Computed values

| Formula | Space group | Case | Functional | Remark | Result |
|---|---|---|---|---|---|
| La₆O₂Sn₃ | Cmmm, No. 65 | - | r2SCAN+rVV10 | - | theoretical density 6.13 g/cm³; decomposition energy ΔE_d (compound minus competing phases) 165 meV atom⁻¹; cohesive energy 5.36 eV per atom; density of states at the Fermi energy 0.55 per eV per atom |
| C6O2F4 | P21/c | - | an optimally tuned hybrid (PBE-based) | - | theoretical energy difference ΔE_g between the smallest direct and fundamental band gaps using the optimally tuned (OT) hybrid 0.05 eV; tuned amount of Fock exchange in the short range 45.5 %; mean-square spread of the Wannier orbital chosen for optimal tuning 3.25 Å² |
| O₆Pb₃W | P2₁/c, No. 14 | - | HSE06+D3 | - | theoretical minimum vertical gap between the valence and conduction bands 3.25 eV; theoretical band gap with SOC 3.12 eV; theoretical density 8.97 g/cm³; decomposition energy ΔE_d (compound minus competing phases) 45 meV atom⁻¹ |
| AgO₁₃P₄Ta | P2₁2₁2₁, No. 19 | start: HSE06 | GW (G0W0 from HSE06) | - | theoretical bandgap energy 5.41 eV |
| KLaTe₂ | R-3m, No. 166 | - | HSE06+D3 | - | theoretical bandgap energy 2.08 eV |
| Br₂ClRb₃(001) | I4/mmm, No. 139 | - | band alignment in G0W0 (on r2SCAN's bands) | - | E_vac − E_VBM (G0W0, lowest-energy surface) 8.45 eV; G0W0 electron affinity 0.90 eV |
| bcc zirconium | - | no spin | r²SCAN | - | ΔH_f 0.13 eV per atom |
| Ac₂H₃O₉Sb₃ | Pnma, No. 62 | - | r²SCAN | - | ΔH_f -1.74 eV per atom |
| BrO₄Sr₂V | Pbcm, No. 57 | - | r²SCAN | - | ΔH_f -3.05 eV per atom |
| B₈F₃₂Ga₇Ni | P1, No. 1 | - | r²SCAN | - | theoretical density 2.93 g/cm³; decomposition energy ΔE_d (compound minus competing phases) 84 meV atom⁻¹; cohesive energy 4.71 eV per atom |
| C₃Ga₂Zr₅(01-12) | R-3m, No. 166 | - | r²SCAN | - | surface energy σ 1.80 J m-2 |
| Te₂ZnZr₆(21-30) | P-62m, No. 189 | - | r²SCAN | - | surface energy σ 1.47 J m-2 |
| AsIn₃O₇ | C222₁, No. 20 | - | r²SCAN | - | mean atomic volume 11.4 Å^3/atom |
| AlBCaO₄ | Ccc2, No. 37 | - | r2SCAN+U ΔSCF, scaled to measurement | - | predicted lowest Ce³⁺ 4f → 5d excitation energy 3.75 eV |
| Nb₃Se₈W | Cm, No. 8 | - | r2SCAN+D4 | the magnetic order is undecided | maximum atomic magnetic moment μ_max 0.48 μ_B; saturation magnetic polarisation J_s 0.04 T; abs(P(E_F)) 92 %; magnetic energy difference ΔE = E_other − E_FM (lowest-energy other order) 1 meV per magnetic atom |
| MoWZr(011) | Imma, No. 74 | - | r²SCAN | - | surface energy σ 3.14 J m-2 |